Calculated properties

[PET-MAD-S 1.6 (machine-learned potential)] Hf3W3Zr2C4 (P3m1), under biaxial strain of +3.6% in the (0001) plane, other dimensions fixed: E_strained − E_unstrained = 46.83 meV atom⁻¹, avg. in-plane stress (+ = tension) = 13.27 GPa
[GGA-PBEsol] BST50 (BaSrTi2O6) (Fm-3m), uniaxial strain ε = -0.75% along [111]: E_strained − E_unstrained = 0.666 meV atom⁻¹, uniaxial stress (tension positive) = -2.245 GPa
[SevenNet-0 (machine-learned potential)] ZnHgS2 (P-4m2), -0.75% uniaxial strain along [100]: E_strained − E_unstrained = 0.226 meV atom⁻¹, uniaxial stress (tension positive) = -0.415 GPa
[MACE-MPA-0+D3(BJ) (machine-learned potential)] gadolinium aluminate (GdAlO3) (R-3c), uniaxial strain ε = +3% along [1-100]: E_strained − E_unstrained = 8.224 meV atom⁻¹, uniaxial stress (tension positive) = 8.396 GPa
[PET-OMAD-S (machine-learned potential)] In2GaP3 (Cm), -1.5% equibiaxial strain in (001): E_strained − E_unstrained = 4.810 meV atom⁻¹, avg. in-plane stress (+ = tension) = -2.214 GPa
[MACE-MPA-0 (machine-learned potential)] rutile germanium dioxide, +2.4% equibiaxial strain in (001): E_strained − E_unstrained = 10.02 meV atom⁻¹, avg. in-plane stress (+ = tension) = 6.396 GPa
[PET-MAD-S 1.6+D3(BJ) (machine-learned potential)] Li2TiWF12 (R-3m), under biaxial strain of +3% in the (0001) plane, other dimensions fixed: E_strained − E_unstrained = 5.231 meV atom⁻¹, avg. in-plane stress (+ = tension) = 1.726 GPa
[PET-OMat-S (machine-learned potential)] samarium monosulfide (SmS) (Fm-3m), uniaxial strain ε = -1% along [110]: E_strained − E_unstrained = 0.192 meV atom⁻¹, uniaxial stress (tension positive) = -0.270 GPa
[GFN1-xTB (tight binding)] Bi2Te2Se (R-3m), under biaxial strain of -3% in the (0001) plane, other dimensions fixed: E_strained − E_unstrained = 25.06 meV atom⁻¹, avg. in-plane stress (+ = tension) = -5.102 GPa
[SevenNet-l3i5 (machine-learned potential)] InScZnO4 (R3m), under uniaxial strain of +2% in the [11-20] direction, other dimensions fixed: E_strained − E_unstrained = 3.536 meV atom⁻¹, uniaxial stress (tension positive) = 4.253 GPa
[r²SCAN] MgVAsO6 (Cm), under uniaxial strain of +1.5% in the [001] direction, other dimensions fixed: E_strained − E_unstrained = 0.912 meV atom⁻¹, uniaxial stress (tension positive) = 2.012 GPa
[rev-vdW-DF2] Ge2Au2Te5 (P-3m1), -1.6% uniaxial strain along [1-100]: E_strained − E_unstrained = 1.239 meV atom⁻¹, uniaxial stress (tension positive) = -0.978 GPa